## amorphous InGaZnO4 of low density (5.24 g/cm³), Ga atom (bonded to 4 O; 2.19 Å from the defect) at an O vacancy (charge +2; the missing O was bonded to 1 Ga and 2 Zn; nearest metals Zn at 1.9 Å, Zn at 2.0 Å, Ga at 2.2 Å, Zn at 3.3 Å and Ga at 3.5 Å)
DFT-r2SCAN results
remark: such values missed their lab check; a learned potential made the glass
⁷¹Ga QCC (C_Q): 30.4 MHz
electric field gradient asymmetry parameter: 0.42